DFT results

platinum silicide (Pnma), Pt self-interstitial
functional: PBEsol + defect scattering theory
remark: not checked against measurements; the crystal distorts easily, so it may depend on the cell; may depend on the cell's size; may not be converged with the cell's size
Tr(Δρ$_0$)/(3c) (c → 0): 25.3 μΩ cm per at.%
dρ_0,a/dc (c → 0): 27.3 μΩ cm per at.%
residual resistivity increase per at.% of defects along [010], dilute limit: 19.4 μΩ cm per at.%
out-of-plane (c-axis) residual resistivity per at.%, dilute limit: 29.2 μΩ cm per at.%

anatase (TiO$_2$)_8 containing 1 substitutional Sn at Ti positions, (101) film at -2% biaxial strain, space group Cm, the ideal anatase cell's axes, single domain at 0 K and fixed strain
functional: r2SCAN+rVV10 with PBEsol's Born charges and ε∞
remark: this method missed its lab check; r2SCAN+rVV10 missed a lab check of how strain shifts anatase's soft mode
out-of-plane induced polarization at 1 MV/cm (softer sense): 5.17 μC/cm²
volumetric energy storage density (ESD) at 1 MV/cm across the film thickness in the softer bias polarity: 2.59 J/cm³

gaseous SiF(OMe)2, name: fluorodimethoxosilicon
functional: PBE0-D3(BJ)//ωB97X-D3(BJ)
remark: not checked against measurements
vertical IP: 8.47 eV
IP_ad: 6.99 eV
E(neutral) − E(anion) with both at the neutral equilibrium geometry: 0.70 eV
EA_adiab: 1.58 eV
VDE of the anion: 2.43 eV

loss of one Cl atom from adsorbed RhCl3 to the Rh(211) surface, leaving RhCl2* and Cl*
functional: RPBE//rev-vdW-DF2
remark: it probably has a faster way to split
activation energy (E$_a$) relative to the adsorbed reactant state: 0.07 eV
transition-state energy referenced to the vapor-phase reactant: -4.19 eV